Simulation summary

According to r2SCAN, ThRuGa in P-62m has a crystal density of 11.07 g/cm³, a cohesive energy Ec of 5.67 eV per atom and a density of states at the Fermi level of 0.662 per eV per atom.

According to r2SCAN, Au2AgIn in Pmmn has a crystal density of 13.92 g/cm³, a cohesive energy Ec of 3.19 eV per atom and a density of states at the Fermi level of 0.281 per eV per atom.